Formula; Symmetry; Case; Theory; Result
MgNiTi2O6; R3; -1% (0001) biaxial strain; SevenNet-l3i5+D3(BJ) (machine-learned potential); "energy relative to the unstrained cell 2.337 meV/atom; mean in-plane stress, positive in tension -3.671 GPa"
ZnSiN2; R-3m; +1.8% shear strain between [0001] and [11-20]; LDA; mean electron mass 0.40 m_e